Calculated properties

| Compound | System | Method | Remark | Adsorption energy of the intact molecule, negative when bound [eV] |
|---|---|---|---|---|
| amorphous HfO2 with 6.7 OH/nm² | tetrakis(dimethylamido)hafnium adsorbed on a full inhibitor layer of butyltrihydroxysilane (bound by Si(nBu)(OH)3 + OH* → SiC4H11O3* + H2O; 4.2 per nm²), less one molecule per cell,, simulation cell cross-section 1.19 nm² | ωB97M-V//r2SCAN+rVV10 | not checked against measurements; one patch of a glass that a learned potential made; the reference layer relaxed to a lower form | -1.05 |